crystal	system	functional	remark	number of s electrons gained within the atom's sphere on introducing the defect
a-InGaZnO₄	In atom (with a share of the trapped electrons; neighbours O at 2.09, 2.13 and 2.17 Å; nearest metal Ga at 2.73 Å; 1.41 Å from the defect) at an O vacancy (charge 0; the missing O was bonded to 2 In and 1 Ga; nearest metals In at 1.4 Å, Ga at 1.7 Å, In at 2.2 Å, Ga at 3.7 Å and Ga at 3.7 Å)	r²SCAN	a learned potential made the glass	0.09